When a neutral Cr vacancy in CrVMoO7 in P-1 (Cr-rich) is calculated with r2SCAN+U, the change in total magnetic moment is 2 Bohr magnetons.
We ran DFT-HSE06 on Ni at the Mg position (Ni_Mg) in columbite-type MgV2O6 (remark: further charges may be stable) and found that its trap level Et − Ev (+1/+2) is 0.17 eV, its trap depth Ec − Et (+1/+2) is 3.39 eV, its trap level Et − Ev (0/+1) is 0.39 eV, its trap depth Ec − Et (0/+1) is 3.17 eV, its trap level Et − Ev (-1/0) is 3.23 eV and its trap depth Ec − Et (-1/0) is 0.33 eV.
When a self-trapped electron in Sr2B5O9(OH)·H2O in P1 is calculated with DFT-r2SCAN, the self-trapping energy EST is 1.10 eV, the depth of the level below the bottom of the conduction band is 4.00 eV and the lattice distortion energy is 2.90 eV.
When a (100)-oriented surface of RuGa3 in P42/mnm (2 Ga termination above RuGa2, from the bulk band edges) is calculated with DFT-HSE06, the electron affinity is 3.70 eV.
We ran r2SCAN+rVV10 with HSE06 band edges on a vacant Ag site (Va_Ag) in Ag3VSe3S in R3m and found that its N_unpaired (q = 0) is 1 and its N_unpaired (q = -1) is 0.00.
We ran DFT-HSE06 on S on C's site next to a vacancy of C in 4H-SiC in P63mc and found that its Eb (isolated defects minus complex) for EF = Ev + Eg/2 is 0.77 eV, its Eb (isolated defects minus complex) for n-type limit, EF = Ec is 2.30 eV and its Eb (isolated defects minus complex) for neutral pair from neutral constituents is 3.13 eV.
We ran DFT-r2SCAN on a (100)-oriented surface of Y5Mg4Pd in P4/mmm (Mg4Pd termination above 5 Y) and found that its work function is 3.59 eV.
When rhombohedral BaTiO3 in R3m is calculated with DFT-r2SCAN, the E_above_hull is 0.0 meV atom⁻¹, the cohesive energy is 6.46 eV/atom and the density is 5.94 g/cm3. Experiment gives BaTiO3 (P4mm) a density of 6.017 g/cm³ (theoretical (fully dense) density).
We ran r2SCAN with HSE06 band edges on O on As's site in CuAl3As2Se2 in P-4m2 (in the growth that favours it most) and found that its formation energy (EF = Eg/2) is 3.15 eV.
We ran DFT-r2SCAN on a (100)-oriented surface of YPS in Pnma (P termination above YS, from the bulk band edges) and found that its electron affinity is 3.92 eV.
When N on O's site next to a vacancy of O in Cu2O in Pn-3m is calculated with DFT-HSE06, the Eb (isolated defects minus complex) for (N_O–Vac_O)^{×} from N_O^{×} + Vac_O^{×} is 0.03 eV and the Eb (isolated defects minus complex) for (N_O–Vac_O)′ from N_O′ + Vac_O^{×} is 0.12 eV.
When F on S's site in AgCd2InS4 in I-42m is calculated with DFT-HSE06, the trap level Et − Ev (0/+1) is 1.74 eV and the trap depth Ec − Et (0/+1) is 0.03 eV.